α-cristobalite SiO2(101) with a single-silanol density of 4.9 nm⁻², band of the C-H stretch of CH2 bonded to C and N (the lower in wavenumber of 2 such; one mode per cell) at the reacting site after the step O-H* + Hf(NEtMe)4 → O-Hf(NEtMe)3* + HNEtMe, 1.6 nm² cell / rev-vdW-DF2 (remark: not checked against measurements; the product may have lower forms) / IR band intensity per simulation cell (electric field along the surface normal) 16 km/mol
clean 2×1-reconstructed Si(001) surface, band of the antisymmetric Ge-H stretch of GeH2 bonded to Ge (one mode per cell) at the reacting site after the step Ge2H6(g) → Ge2H5* + H* (at neighbouring atoms of two dimers in one row (bare Si and bare Si)), 2.4 nm² cell / GGA-PBEsol (remark: not checked against measurements; the product may have lower forms) / IR band intensity per simulation cell (electric field along the surface normal) 0.7 km/mol